DFT results

At the r2SCAN level, PaPt5 (F-43m) shows an enthalpy of formation of -0.8 eV per atom.

According to r2SCAN, tetragonal Ca₂ScAg₂ intermetallic (#127) has an enthalpy of formation of -0.2 eV per atom.

According to r2SCAN+rVV10, tetragonal La₈SnAs₅ (lanthanum tin arsenide) (#82) has an enthalpy of formation of -1.4 eV per atom.

At the r2SCAN level, rhombohedral Cu₃Ag intermetallic (#166) shows an enthalpy of formation of 0.1 eV per atom.

According to r2SCAN+U+rVV10, trigonal HgMnSbI₆ (#149) has an enthalpy of formation of -0.4 eV per atom.

At the r2SCAN level, tetragonal BaCu₂Al₂ intermetallic (#139) shows an enthalpy of formation of -0.2 eV per atom.

According to r2SCAN, tetragonal Hf₄Ni₁₅Al intermetallic (#123) has an enthalpy of formation of -0.5 eV per atom.

According to r2SCAN, monoclinic Pt₂InSi₂ (platinum indium silicide) (#12) has an enthalpy of formation of -0.5 eV per atom.

According to r2SCAN+U, monoclinic Ca₂MnAsO₆ (#11) has an enthalpy of formation of -2.5 eV per atom.

According to r2SCAN, hexagonal Mg₃Ir₂In₃ intermetallic (#189) has an enthalpy of formation of -0.3 eV per atom.

According to r2SCAN, tetragonal Sc₄Cd₃Al intermetallic (#123) has an enthalpy of formation of -0.4 eV per atom.

At the r2SCAN level, monoclinic Na₃Pa₂NpN₆ (sodium protactinium neptunium nitride) (#12) shows an enthalpy of formation of -1.3 eV per atom.

According to r2SCAN, rhombohedral LiThNSe (#166) has an enthalpy of formation of -1.9 eV per atom.

According to r2SCAN, La2YAl3 (Cmmm) has an enthalpy of formation of -0.4 eV per atom.

At the r2SCAN level, tetragonal ordered Nb₂W₀.₅Mo₂.₅ (#123) shows an enthalpy of formation of -0.1 eV per atom.

According to r2SCAN, monoclinic Li₅NpO₆ (lithium neptunium oxide) (#12) has an enthalpy of formation of -2.5 eV per atom.

At the r2SCAN+rVV10 level, triclinic C₁₂H₁₆FeN₂O₈ (#2) shows an enthalpy of formation of -0.5 eV per atom.

At the r2SCAN+rVV10 level, monoclinic La₄RhIrTe₂ (lanthanum rhodium iridium telluride) (#10) shows an enthalpy of formation of -1.3 eV per atom.

According to r2SCAN, monoclinic Na₃CeRh₂S₆ (sodium cerium rhodium sulfide) (#12) has an enthalpy of formation of -1.3 eV per atom.

At the r2SCAN level, monoclinic Sc₄Mg₃Ag₂ intermetallic (#12) shows an enthalpy of formation of 0.0 eV per atom.

At the r2SCAN level, Cs2Zn3RhF12 (R-3m) shows an enthalpy of formation of -2.5 eV per atom.

At the r2SCAN level, hexagonal Li₂NbVS₄ (lithium niobium vanadium sulfide) (#187) shows an enthalpy of formation of -1.4 eV per atom.

According to r2SCAN, tetragonal FeNiGe₄ (iron nickel germanide) (#140) has an enthalpy of formation of 0.1 eV per atom.

According to r2SCAN+rVV10, Ho6RhBi2 (P-62m) has an enthalpy of formation of -0.8 eV per atom.